compound	space group	case	method	remark	result
(11-20)-oriented Ru7Co surface	#187	thickness t = 6.7 Å	HSE06 hybrid DFT	-	DOS near E_F (about ±0.2 eV) 0.567 states/eV per atom; electron spin polarization in an energy window around E_F -3.70 %; largest local magnetic moment (spin contribution) 2.187 μB
Mo2AsP2	#8	-	DFT (PBEsol)	-	volume per atom 16.0 Å³ per atom
Ti2WGe2	P4/mbm	(100) surface, 13.2 Å film	r2SCAN meta-GGA	-	work function Φ 4.32 eV
Mg2Ga4SnGeN8	#38	-	vdW-DF-cx	doubtful: it includes the strain energy of another functional's geometry	enthalpy of mixing ΔH_mix from the Pmm2 end members MgGa2SnN4 and MgGa2GeN4 5.853 meV atom⁻¹